Computed values

Crystal & Symmetry & Method & Remark & ΔH_mix relative to CaF2 (Fm-3m) and PbF2 (Fm-3m) [meV atom⁻¹] \\
\hline
cubic PbCa3F8 & Pm-3m & HSE06 & doubtful: it includes the strain energy of another functional's geometry & 18.61 \\